DFT results

compound, case, method, remark, ⁷¹Ga quadrupolar coupling constant C_Q [MHz]
am-InGaZnO4, "Ga atom (bonded to 4 O; 3.68 Å from the defect) at an O vacancy (charge +2; the missing O was bonded to 2 In and 1 Ga; nearest metals In at 2.3 Å, Ga at 2.9 Å, In at 3.0 Å, Ga at 3.7 Å and Ga at 3.8 Å)", HSE06 on r²SCAN geometries, such values missed their lab check; a learned potential made the glass, -9.9